Simulation summary

## Al₃Hf₃Ni₂Pd in P-62m
r²SCAN results
unscreened plasma frequency: 2.96 eV
rms Fermi velocity ⟨v_F²⟩^(1/2): 3.87 ×10⁵ m/s
ρ·λ: 23.3 ×10⁻¹⁶ Ω m²
smallest principal plasma frequency: 1.09 eV
maximum plasma frequency: 4.90 eV
resistivity–mean free path product along the best axis: 9.01 ×10⁻¹⁶ Ω m²

## YCuZnAl in F-43m
r²SCAN results
real part of the dielectric constant at a wavelength of 633 nm: 11
imaginary part of the dielectric function at 633 nm: 29

## C15 Mg₂Th
r²SCAN results
real part of the dielectric constant at a wavelength of 633 nm: -19
imaginary part of the dielectric function at 633 nm: 32

## Cr₂CsO₈Y in P-3m1
r²SCAN results
r2SCAN E_g w/o SOC: 2.92 eV

## RhSiTe in P21/c
r²SCAN results
dE_g/dP: 9.9 meV/GPa
calculated dE_g/d ln V: -1.23 eV
calculated volume deformation potential of the minimum direct band gap: -1.99 eV
bulk modulus of elasticity: 124 GPa

## DyFeSi in P4/nmm
r²SCAN results
Dy 5d projected DOS at the Fermi level (states/eV per Dy atom): 0.99
Fe 3d projected DOS at the Fermi level (states/eV per Fe atom): 1.03
Si 3p projected DOS at the Fermi level (states/eV per Si atom): 0.17

## Hf₂Pt₄Zn₃ in C2/m
r²SCAN results
Hf 5d projected DOS at the Fermi level (states/eV per Hf atom): 0.48
Pt 5d projected DOS at the Fermi level (states/eV per Pt atom): 0.14
Zn 3d projected DOS at the Fermi level (states/eV per Zn atom): 0.008

## At₂Cl in C2
r2SCAN+rVV10 results
number of electrons in occupied 6p states per At atom: 4.8
astatine 6p band centre (filled states only, valence band top at zero): -1.68 eV
number of electrons in occupied 3p states per Cl atom: 5.3
chlorine 3p band centre (filled states only, valence band top at zero): -3.00 eV